Simulation summary

Formula, Symmetry, experiment, Method, Enthalpy of formation [eV per atom]
tricobalt carbide, #62, formation enthalpy 3.95 kcal/mol (298 K), DFT-r2SCAN, 0.23
Lu2BiO4Br, #99, -, r²SCANh, -2.82